Simulation summary

gaseous WBr4, name: tungsten tetrabromide; ωB97M-V without VV10//ωB97X-D3(BJ) (remark: not checked against measurements); mean static electronic polarizability ⟨α⟩ 20.2 Å³
gaseous BClI, name: chloroiodoboron; ωB97M-V without VV10//ωB97X-D3(BJ) (remark: not checked against measurements); mean static electronic polarizability ⟨α⟩ 9.84 Å³
gaseous AuH, name: gold monohydride; ωB97M-V without VV10//ωB97X-D3(BJ) (remark: not checked against measurements); mean static electronic polarizability ⟨α⟩ 5.33 Å³
gaseous MoI2, name: molybdenum diiodide; ωB97M-V without VV10//ωB97X-D3(BJ) (remark: not checked against measurements); mean static electronic polarizability ⟨α⟩ 17.7 Å³
gaseous TaF5(NMe3), name: pentafluoro(trimethylamine)tantalum; ωB97M-V without VV10//ωB97X-D3(BJ) (remark: not checked against measurements); mean static electronic polarizability ⟨α⟩ 12.9 Å³
gaseous Ti(NH2), name: amidotitanium; ωB97M-V without VV10//ωB97X-D3(BJ) (remark: not checked against measurements); mean static electronic polarizability ⟨α⟩ 16.2 Å³
gaseous BF(OH2), name: aquafluoroboron; ωB97M-V without VV10//ωB97X-D3(BJ) (remark: not checked against measurements); mean static electronic polarizability ⟨α⟩ 4.56 Å³
gaseous Al(iBu)2, name: diisobutylaluminium; ωB97M-V without VV10//ωB97X-D3(BJ) (remark: not checked against measurements); mean static electronic polarizability ⟨α⟩ 21.5 Å³
gaseous AlMe(hfac), name: (hexafluoroacetylacetonato)(methyl)aluminium; ωB97M-V without VV10//ωB97X-D3(BJ) (remark: not checked against measurements); mean static electronic polarizability ⟨α⟩ 16.0 Å³
gaseous SnCl2(OiPr), name: dichloro(isopropoxo)tin; ωB97M-V without VV10//ωB97X-D3(BJ) (remark: not checked against measurements); mean static electronic polarizability ⟨α⟩ 17.0 Å³
gaseous WOCl4(PMe3), name: tetrachlorooxo(trimethylphosphine)tungsten; ωB97M-V without VV10//ωB97X-D3(BJ) (remark: not checked against measurements); mean static electronic polarizability ⟨α⟩ 25.3 Å³
gaseous SiMe2Cl2, name: dichlorodimethylsilane; ωB97M-V without VV10//ωB97X-D3(BJ) (remark: not checked against measurements); mean static electronic polarizability ⟨α⟩ 11.5 Å³
gaseous InMeCl2, name: dichloro(methyl)indium; ωB97M-V without VV10//ωB97X-D3(BJ) (remark: not checked against measurements); mean static electronic polarizability ⟨α⟩ 11.5 Å³
gaseous Cu(NEt2), name: (diethylamido)copper; ωB97M-V without VV10//ωB97X-D3(BJ) (remark: not checked against measurements); mean static electronic polarizability ⟨α⟩ 13.6 Å³
gaseous SnMe(OMe), name: methoxo(methyl)tin; ωB97M-V without VV10//ωB97X-D3(BJ) (remark: not checked against measurements); mean static electronic polarizability ⟨α⟩ 11.4 Å³
gaseous InO(OH), name: hydroxooxoindium; ωB97M-V without VV10//ωB97X-D3(BJ) (remark: not checked against measurements); mean static electronic polarizability ⟨α⟩ 6.45 Å³
gaseous SiBr3, name: tribromosilyl radical; ωB97M-V without VV10//ωB97X-D3(BJ) (remark: not checked against measurements); mean static electronic polarizability ⟨α⟩ 14.0 Å³
gaseous Sb(OH)2, name: dihydroxoantimony; ωB97M-V without VV10//ωB97X-D3(BJ) (remark: not checked against measurements); mean static electronic polarizability ⟨α⟩ 7.47 Å³
gaseous C2F3I, name: trifluoroiodoethylene; ωB97M-V without VV10//ωB97X-D3(BJ) (remark: not checked against measurements); mean static electronic polarizability ⟨α⟩ 9.09 Å³
gaseous SiMe2(NEtMe), name: (ethylmethylamido)dimethylsilicon; ωB97M-V without VV10//ωB97X-D3(BJ) (remark: not checked against measurements); mean static electronic polarizability ⟨α⟩ 16.3 Å³
gaseous Nb(NtBu)Cl3, name: (tert-butylimido)trichloroniobium; ωB97M-V without VV10//ωB97X-D3(BJ) (remark: not checked against measurements); mean static electronic polarizability ⟨α⟩ 21.3 Å³
gaseous OsH2, name: osmium dihydride; ωB97M-V without VV10//ωB97X-D3(BJ) (remark: not checked against measurements); mean static electronic polarizability ⟨α⟩ 6.65 Å³
gaseous IrCp(chd), name: (1,3-cyclohexadiene)(cyclopentadienyl)iridium; ωB97M-V without VV10//ωB97X-D3(BJ) (remark: not checked against measurements); mean static electronic polarizability ⟨α⟩ 22.4 Å³
gaseous Si5H12, name: neopentasilane; ωB97M-V without VV10//ωB97X-D3(BJ) (remark: not checked against measurements); mean static electronic polarizability ⟨α⟩ 23.0 Å³
gaseous BH(NMe2), name: (dimethylamido)hydridoboron; ωB97M-V without VV10//ωB97X-D3(BJ) (remark: not checked against measurements); mean static electronic polarizability ⟨α⟩ 8.18 Å³
gaseous ZrCl2(OH)2, name: dichlorodihydroxozirconium; ωB97M-V without VV10//ωB97X-D3(BJ) (remark: not checked against measurements); mean static electronic polarizability ⟨α⟩ 11.3 Å³
gaseous CuCp(SMe2), name: (cyclopentadienyl)(dimethyl sulfide)copper; ωB97M-V without VV10//ωB97X-D3(BJ) (remark: not checked against measurements); mean static electronic polarizability ⟨α⟩ 18.7 Å³
gaseous IrO3, name: iridium trioxide; ωB97M-V without VV10//ωB97X-D3(BJ) (remark: not checked against measurements); mean static electronic polarizability ⟨α⟩ 6.76 Å³
gaseous TeI, name: tellurium monoiodide; ωB97M-V without VV10//ωB97X-D3(BJ) (remark: not checked against measurements); mean static electronic polarizability ⟨α⟩ 11.3 Å³
gaseous SbO(OH)2, name: dihydroxooxoantimony; ωB97M-V without VV10//ωB97X-D3(BJ) (remark: not checked against measurements); mean static electronic polarizability ⟨α⟩ 7.78 Å³
gaseous Hf(MeCp)(NMe2)3, name: tris(dimethylamido)(methylcyclopentadienyl)hafnium; ωB97M-V without VV10//ωB97X-D3(BJ) (remark: not checked against measurements); mean static electronic polarizability ⟨α⟩ 31.1 Å³
gaseous ReI3, name: rhenium triiodide; ωB97M-V without VV10//ωB97X-D3(BJ) (remark: not checked against measurements); mean static electronic polarizability ⟨α⟩ 22.9 Å³